First-principles data

Q: What does PBEsol give for the band of the O-H stretch of hydrogen-bonded OH bonded to Si (2 modes per cell) at the reacting site before the step Hf-O-H* + ZnEt2 → Hf-O-ZnEt* + C2H6 (earlier: HfCl4 binds at O-H and loses Cl as HCl, then H2O replaces the grafted group's Cl with OH, releasing HCl (three times)) on SiO2(101) (α-cristobalite, 4.9 single silanols/nm²) (computational cell 1.6 nm² in area)?
A: The mean length of the stretching bonds is 1.004 Å.